Calculated properties

Formula; Space group; System; Functional; Result
LaHfPO6; P312, No. 149; keeping the LaHfSbO6 lattice; r2SCAN; "direction-averaged hole mass m_h (harmonic mean) 3.696 m0; Hill shear modulus 43.63 GPa; VRH Young's modulus 111.9 GPa; elastic tensor component C11 198.6 GPa; elastic tensor component C12 93.15 GPa"
Ti-Nb-Ru compound Ti5NbRu6; Immm, No. 71; -; r2SCAN+SOC; volume per atom 15 Å^3/atom
Pt-Pd-In compound Pt3Pd2In; Fddd, No. 70; -1% (001) biaxial strain; PET-OMAD-S (machine-learned potential); "strain energy 2.832 meV atom⁻¹; average in-plane stress (tensile positive) -2.885 GPa"
tungsten ruthenium cobalt silicide W2RuCo2Si4; P3m1, No. 156; -; PBEsol; volume per atom 14 Å^3/atom